1. tetragonal CsRbCu2F6 in #97: PBEsol+DMFT largest local d moment surviving at long times in the paramagnet 0.955 μ_B, largest instantaneous d-shell magnetic moment 0.982 μ_B